First-principles data

Task: estimate the DFT-r2SCAN result for Sc2Cu3Zn (P-3m1) (on the lattice of Sc2Ir3Zn).
Answer: product of resistivity and electron mean free path along the c direction 9.040 10⁻¹⁶ Ω m²

Task: estimate the DFT-HSE06 result for hexagonal Ta2PtAl3 (P6_3/mmc, #194) (on the lattice of Ta2NiAl3).
Answer: average DOS within approximately ±0.4 eV of the Fermi level 0.269 states/eV per atom

Task: estimate the DFT-r2SCAN result for orthorhombic Cu2In4BiSbTe4 (C222, #21).
Answer: cell length a 6.407 Å, cell parameter along the b axis 19.00 Å, c-axis lattice parameter 6.408 Å, volumetric mass density 6.078 g cm⁻³ and average nearest-neighbor distance 2.719 Å

Task: estimate the SCAN+rVV10 result for tetragonal sodium metaborate (NaBO2) (I-42d, #122) (on the lattice of AgBO2).
Answer: computed smallest direct gap 6.316 eV

Task: estimate the DFT-HSE06 result for tetragonal HfGe2N4 (I-42d, #122).
Answer: computed bandgap energy 3.8 eV

Task: estimate the PET-OMat-S (machine-learned potential) result for TaMnIr2 (I-4m2) (remark: not the ground state).
Answer: modulus of rigidity (Hill average) 111.3 GPa, Hill-averaged Young's modulus 284.9 GPa, C11 354.1 GPa, C12 218.7 GPa, C13 135.5 GPa and C33 290.1 GPa

Q: What does DFT-r2SCAN give for hexagonal In3NP2 (P6_3mc, #186) (remark: without LO-TO splitting)?
A: The ω_max(Γ) is 518 cm-1.

Task: estimate the DFT-r2SCAN result for FeMn2CoAl2 (I4/mmm).
Answer: formation enthalpy -0.2 eV atom⁻¹